Compound, Space group, Theory, Debye temperature derived from elastic moduli [K]
Pb4Se2STe, "Cmmm, #65", GFN1-xTB (tight binding), 261.0
Cd5ZnS4Te2, "Cm, #8", PET-MAD-S 1.6+D3(BJ) (machine-learned potential), 196.2
Ra3BaO4, "Cmmm, #65", GGA-PBEsol, 238.7
InGa3Sb3As, "Cm, #8", PET-OMAD-S (machine-learned potential), 230.8
PbZn3Se2STe, "Cm, #8", GGA-PBEsol, 196.9
Ru2ZrN, "Cmmm, #65", GGA-PBEsol, 427.4
Ba2Sr2Ti2Te3Se5, "P1, #1", PET-OMat-S (machine-learned potential), 155.5
KCaClBr2, "Cmcm, #63", GGA-PBEsol, 203.0